amorphous Zn57Sn43 oxide by r²SCAN with HSE06's shift (remark: a learned potential made the glass) -> n (λ = 633 nm) 2.074
a-Ge22.22Sb22.22Se55.56 by r²SCAN+rVV10 (remark: a learned potential made the glass) -> harmonic phonon specific heat at 100 K 0.207 J g⁻¹ K⁻¹, harmonic phonon specific heat at 150 K 0.243 J g⁻¹ K⁻¹, harmonic phonon specific heat at 200 K 0.260 J g⁻¹ K⁻¹, harmonic phonon specific heat at 250 K 0.269 J g⁻¹ K⁻¹, harmonic phonon specific heat at room temperature 0.274 J g⁻¹ K⁻¹, harmonic phonon specific heat at 400 K 0.279 J g⁻¹ K⁻¹
amorphous As16In8Te76 by r²SCAN+rVV10 (remark: a learned potential made the glass) -> volumetric mass density 5.57 g/cc
amorphous 38.1Ta2O5–41.3HfO2–11.9Al2O3–8.7Nb2O5 (mol%) by r²SCAN+rVV10 (remark: a learned potential made the glass; this method failed its lab check; its conductivities tend to be low) -> Allen-Feldman thermal conductivity at 600 K 0.838 W/(m·K)